compound, case, method, remark, shortest Ti-I bond distance [Å], max. Ti-I bond distance [Å], smallest r(Ti–O) to a substrate atom [Å], d_max(Ti–O_surf) [Å], "height along the surface normal, measured from the adsorbate-free slab's topmost heavy atom [Å]"
pristine α-Al2O3(0001), "Ti atom (bonded to 4 I, and to 3 O of the surface) of intact adsorbed TiI4, 0.73 nm⁻² coverage", r2SCAN+rVV10, "partly dissociated, with a bond stretched by over 18%; at best metastable, as a reacted form is lower", 2.73, 3.14, 1.97, 2.17, 1.4